DFT results

r2SCAN gives AlHf6N3 (P21/m) an enthalpy of formation of -1.22 eV per atom. Experimentally, TiO2 (rutile, P42/mnm) has a density of 4.26 g/cm³ (specific gravity) and a cohesive energy of 6.63 eV per atom. r²SCAN+rVV10 gives rutile (titanium dioxide) (without spin polarization) a crystal density of 4.28 g/cm3 and a cohesive energy (E_coh) of 6.90 eV per atom. HSE06 gives CaAsP2 (P-1) a volume of 21.2 Å³ per atom. As measured, Mn3Al10 (P63/mmc) has a density of 3.708 g/cm³ (X-ray). r2SCAN gives Mn3Al10 (P63/mmc) a crystal density of 3.76 g/cm3, an E_hull (compound itself excluded from the hull) of -10 meV atom⁻¹, a cohesive energy (E_coh) of 3.73 eV per atom and a density of states at the Fermi energy of 0.33 per eV per atom. r2SCAN predicts that a neutral O vacancy in tetragonal zircon BiVO4 (I41/amd) has a vacancy-induced change in total magnetic moment of 0.00 Bohr magnetons. r2SCAN gives Ir2NbAl (Fm-3m) a volume of 15.3 Å³ per atom. r²SCAN+rVV10 gives Sc6Se2S (P-31m) a largest atom-resolved magnetic moment of 0.30 Bohr magnetons, a Js of 0.00 T, a magnitude of the spin polarisation of the Fermi-level density of states of 0.00 % and an energy of the lowest non-ferromagnetic order relative to the ferromagnetic state of -12 meV per magnetic atom. r²SCAN+rVV10 predicts that BaSrZrSnO6 (F-43m) has a volume of 14.0 Å³ per atom. r²SCAN+rVV10 gives the (11-23) surface of Cs3Tb2Br9 (R-3c) a surface energy per unit area of 0.21 J m-2. r2SCAN gives the Ca3AlO(100) surface (Pm-3m) an adsorption energy of intact NH3 (r²SCAN) of -0.59 eV. r2SCAN gives the (101) surface plane of BaS3 (barium trisulfide) (P-421m) (remark: about 1.3 eV more on a face of like energy) a semilocal ionisation potential IP = E_vac − EV of 4.65 eV and a semi-local DFT electron affinity (EA) of 2.88 eV. r2SCAN gives BeZnSi2P4 (I-4) a volume of 17.8 Å³ per atom.